* rhombohedral BaIn$_2$SnBr$_6$ [R3]: r²SCAN+rVV10 mean atoms-in-molecules (AIM) charge on Ba 1.55 e, mean atoms-in-molecules (AIM) charge on In 0.71 e, mean atoms-in-molecules (AIM) charge on Sn 1.20 e, mean atoms-in-molecules (AIM) charge on Br -0.69 e
* hexagonal LaNiPdGa [P$\bar{6}$m2]: r²SCAN optical absorption per unit volume of a small spherical particle in water between 400 and 700 nm 21 μm²/μm³, optical absorption per unit volume of a small spherical particle in water between 700 and 1350 nm 7.2 μm²/μm³
* CsAgB2Cl8 [P-3]: HSE computed energy band gap 5.7 eV
* orthorhombic CoAl$_2$ [Fddd]: r²SCAN spectral reflectance R(λ) at 450 nm 41 %, spectral reflectance R(λ) at 550 nm 42 %, spectral reflectance R(λ) at 633 nm 46 %, spectral reflectance R(λ) at 650 nm 46 %
* orthorhombic BaAu$_5$Si$_2$ [Pnma]: r²SCAN mean atoms-in-molecules (AIM) charge on Ba 1.43 e, mean atoms-in-molecules (AIM) charge on Au -0.64 e, mean atoms-in-molecules (AIM) charge on Si 0.88 e
* orthorhombic EuZrS$_3$ [Pnma]: r²SCAN average volume of europium atoms by Bader partitioning 19.3 Å³, average volume of zirconium atoms by Bader partitioning 12.5 Å³, average volume of sulfur atoms by Bader partitioning 26.4 Å³
* BiAlTeO6 [P-31c]: r²SCAN abs(C$_Q$) for Al 1.73 MHz, max. NQR freq. (Al) 0.520 MHz, electric field gradient V$_{zz}$ at Te 3.15 ×10²¹ V/m², (V$_{xx}$ − V$_{yy}$)/V$_{zz}$ at the Te site 0.00, electric field gradient V$_{zz}$ at O 10.1 ×10²¹ V/m², (V$_{xx}$ − V$_{yy}$)/V$_{zz}$ at the O site 0.69
* tetragonal Ta$_2$MnRu [P4/mmm]: r²SCAN average volume of tantalum atoms by Bader partitioning 14.0 Å³, average volume of manganese atoms by Bader partitioning 13.6 Å³, average volume of ruthenium atoms by Bader partitioning 18.2 Å³